Task: estimate the TM result for a lead-on-zirconium substitution (15-fold site) in orthorhombic Zr₃AlS [Cmcm] (1 in 18).
Answer: mean density of states in a window of roughly ±0.4 eV centred on EF 0.612 states/eV per atom

Q: What does DFT (PBEsol) give for a neutral germanium antisite on the gallium site (site 3 of 3) in tetragonal Sr₂ZnGa₄Ge₃ [P-4m2] (30-atom cell)?
A: The mean density of states in a window of roughly ±0.4 eV centred on EF is 0.293 states/eV per atom.

Q: What does HSE06 hybrid DFT give for a neutral V-on-Au antisite in Nb2VAu2 [I4/mmm] (25-atom cell)?
A: The mean density of states in a window of roughly ±0.4 eV centred on EF is 0.561 states/eV per atom.

Task: estimate the BEEF-vdW result for orthorhombic CaPtSb [Pnma].
Answer: mean density of states in a window of roughly ±0.4 eV centred on EF 0.419 states/eV per atom

Q: What does HSEsol give for a gold-on-rhodium substitution (6-fold site) in cubic Yb₄Rh₇Sb₆ [Im-3m] (1 in 14)?
A: The mean density of states in a window of roughly ±0.4 eV centred on EF is 0.533 states/eV per atom.

Task: estimate the DFT-LDA result for hexagonal Ti₅Ge₃ [P6₃/mcm].
Answer: mean density of states in a window of roughly ±0.4 eV centred on EF 0.767 states/eV per atom

Task: estimate the r²SCAN+rVV10 result for tetragonal TaNbNi₈Al₂ [P-4m2].
Answer: mean density of states in a window of roughly ±0.4 eV centred on EF 0.793 states/eV per atom and energy of mixing ΔE_mix (reference states: NbNi₄Al and TaNi₄Al, both in space group F-43m) -0.263 meV per atom

Task: estimate the r2SCAN meta-GGA result for a neutral germanium antisite on the nickel site (4-fold site) in tetragonal Ca₂AuNi₃Ge₄ [P-4m2] (30-atom cell).
Answer: mean density of states in a window of roughly ±0.4 eV centred on EF 0.420 states/eV per atom

Q: What does r2SCAN meta-GGA give for Cu substituting for Hf in Hf2Si [I4/mcm] (1 in 16)?
A: The mean density of states in a window of roughly ±0.4 eV centred on EF is 0.542 states/eV per atom.

Q: What does HISS give for tetragonal Ti₂IrRh₉ [P4/mmm]?
A: The mean density of states in a window of roughly ±0.4 eV centred on EF is 0.493 states/eV per atom.

Q: What does r²SCAN+rVV10 give for triclinic Ba₂CoNiGa₄ [P-1]?
A: The mean density of states in a window of roughly ±0.4 eV centred on EF is 0.649 states/eV per atom.

Q: What does DFT (PBEsol) give for monoclinic MoWPt₄Ni₃ [Cm]?
A: The mean density of states in a window of roughly ±0.4 eV centred on EF is 0.639 states/eV per atom and the energy of mixing ΔE_mix (reference states: W₂Pt₄Ni₃ and Mo₂Pt₄Ni₃, both in space group C2/m) is -0.308 meV per atom.

Q: What does DFT (PBEsol) give for a neutral Ge-on-Sn antisite (next to 4 Ge) in Sn2Si5C2Ge5 [P1] (28-atom cell)?
A: The mean density of states in a window of roughly ±0.4 eV centred on EF is 0.128 states/eV per atom.

Q: What does HISS give for Ru substituting for Ir (6-fold site) in Ir3Ni5Si8 [Cm] (1 in 6)?
A: The mean density of states in a window of roughly ±0.4 eV centred on EF is 0.127 states/eV per atom.

Task: estimate the mBEEF result for a neutral selenium antisite on the tin site in tetragonal Ag₂CuSnSe₄ [I-42m] (32-atom cell).
Answer: mean density of states in a window of roughly ±0.4 eV centred on EF 0.510 states/eV per atom

Q: What does DFT (PBEsol) give for a phosphorus-on-tellurium substitution in hexagonal Pd₆SnTe₂ [P-62m] (1 in 6)?
A: The mean density of states in a window of roughly ±0.4 eV centred on EF is 0.436 states/eV per atom.

Task: estimate the mBEEF result for cubic Zr₄Ni₇Ge₆ [Im-3m].
Answer: mean density of states in a window of roughly ±0.4 eV centred on EF 0.751 states/eV per atom

Q: What does DFT (PBEsol) give for V substituting for Ta (site 1 of 4) in Ta5Mo3 [I4mm] (1 in 20)?
A: The mean density of states in a window of roughly ±0.4 eV centred on EF is 0.882 states/eV per atom.

Q: What does r2SCAN meta-GGA give for a silver-on-manganese substitution in rock-salt MnN (1 in 16) (remark: not the ground state)?
A: The mean density of states in a window of roughly ±0.4 eV centred on EF is 0.353 states/eV per atom, the spin polarization near EF is 49.17 %, the total spin moment per cell is 55.83 Bohr magnetons and the largest local spin magnetic moment μ_spin is 3.571 Bohr magnetons.

Q: What does LAK give for a neutral molybdenum antisite on the zirconium site (site 2 of 2) in triclinic Zr₃TiMo₂N₆ [P-1] (36-atom cell)?
A: The mean density of states in a window of roughly ±0.4 eV centred on EF is 0.370 states/eV per atom.

Q: What does HSE06 hybrid DFT give for a platinum-on-gold substitution in L12 AuCu₃ (1 in 8)?
A: The mean density of states in a window of roughly ±0.4 eV centred on EF is 0.210 states/eV per atom.

Task: estimate the DFT (PBEsol) result for a potassium-on-strontium substitution in cubic BaSrTiNbO₆ [F-43m] (1 in 4) (remark: doubtful: the k-mesh, or the interpolation on it, may be too coarse).
Answer: mean density of states in a window of roughly ±0.4 eV centred on EF 0.174 states/eV per atom

Q: What does HSE06 hybrid DFT give for a neutral palladium monovacancy in cubic MoPd₁₂ [Im-3] (26-atom cell)?
A: The mean density of states in a window of roughly ±0.4 eV centred on EF is 0.701 states/eV per atom.

Task: estimate the MS-B86bl result for Bi substituting for Pd in PdNiGe [P4/nmm] (1 in 8).
Answer: mean density of states in a window of roughly ±0.4 eV centred on EF 0.404 states/eV per atom